Simulation summary

formula, space group, system, functional, specific surface energy [J/m^2]
MgBi2TiO6, R-3, "(11-20) surface, 11.3 Å film", PBEsol, 0.94
TaNb₂CN₂, #71, "(001) facet, thickness t = 4.7 Å", PBE, 1.75